Computed values

| compound | symmetry | case | method | remark | result |
|---|---|---|---|---|---|
| ordered ZnS0.625Se0.375 | P3m1, #156 | - | LDA+SOC | - | theoretical max. energy gap near EF 1.100 eV; theoretical energy gap between occupied and unoccupied states 1.100 eV |
| 2H-AgInO2 | P63/mmc, #194 | - | PBEsol | doubtful: the gap is so narrow that the bands may be inverted | orientationally averaged effective hole mass (harmonic average) 1.175 m₀ |
| Ga2AlP3 | I-4m2 | (100) surface, 5.8 Å film | PBEsol | - | electron affinity (EA) 5.16 eV |
| CoNiGe2 | Pmc21, #26 | - | PBE | - | a-axis lattice constant 3.424 Å; b-axis lattice constant 5.943 Å; unit-cell edge length c 5.306 Å; ρ 8.086 g/cm³; mean nearest-neighbour distance 2.344 Å; shortest interatomic distance d_min 2.339 Å |
| Sb8SeSTe10 | P-1, #2 | - | HSE06 | doubtful: it includes the strain energy of another functional's geometry | mixing enthalpy with respect to C2/m Sb4SeTe5 and C2/m Sb4STe5 0.636 meV per atom |
| CrSBr | Pmmn | sheet, 2 layers | LDA | - | cleavage energy Ecl 0.16 J/m2 |
| CrAlO2Cl2 | Pmm2, #25 | - | LDA+U | - | net magnetic moment μ 0.50 μ_B/atom |
| ZrTi2N3(1 1 0) | I4/mmm, #139 | film 8.7 angstroms in thickness | PBEsol | - | mean nearest-neighbour distance 2.056 Å; distance between the top and bottom atomic planes of the slab 6.752 Å; shortest interatomic distance d_min 1.977 Å |
| CoTi(1 1 0) | Pm-3m, #221 | film 4.2 angstroms in thickness | PBE | doubtful | electronic density of states near the Fermi level (within about 0.2 eV) 0.878 states/eV per atom |
| SnSi2Ge3(0 1 0) | Imm2, #44 | H-passivated thin film, t = 18.2 Å | r2SCAN | - | slab thickness between the outermost non-H nuclei 16.36 Å; d_min (non-H atoms only) 2.384 Å |
| Co | - | (0001) film, about 8 Å thick, with Fe for the outermost Co | PBEsol | - | mean nearest-neighbour distance 2.439 Å; out-of-plane distance between the outermost atoms 6.066 Å; nearest-neighbor distance between a substituted site and the rest of the film 2.502 Å |
| CsGeBr2Cl(0 1 0) | Cm, #8 | film 16.0 angstroms in thickness | r2SCAN | - | electron affinity (EA) 3.16 eV |
| PbSbS2Br | C2/m, #12 | As_{S} defect (4-fold site), sublattice concentration 1/12 | r2SCAN | - | a-axis lattice constant 13.86 Å; b-axis lattice constant 4.056 Å; unit-cell edge length c 10.37 Å; doped-site bond distance d_avg, averaged over the 4 nearest neighbours 2.841 Å; relative change in volume per atom 0.331 % |
| BiSbSe2Te | C2/m, #12 | two-dimensional structure, 2 ML | vdW-DF-cx | - | average electron effective mass 0.10 m₀ |
| NbCu2 | Fd-3m, #227 | V_{Nb}[0] defect, copper-rich, 24 atoms/cell | PET-MAD-S 1.6 (machine-learned potential) | - | E_form 2.46 eV |
| CaSO4(1 1 0) | F-43m, #216 | film 6.0 angstroms in thickness | HSE06@PBE | - | theoretical E_gap 6.83 eV |